First-principles data

## monoclinic ordered In<sub>0.8</sub>Al<sub>0.2</sub>P<sub>0.6</sub>Sb<sub>0.2</sub>As<sub>0.2</sub> [Cm], P1 configuration, 67% heteroatomic pairs
DFT (PBEsol) results
formation energy from the elements: -0.19 eV per atom

## In4Se3 [R-3m]
PET-OMAD-S (machine-learned potential) results
formation energy from the elements: -0.38 eV per atom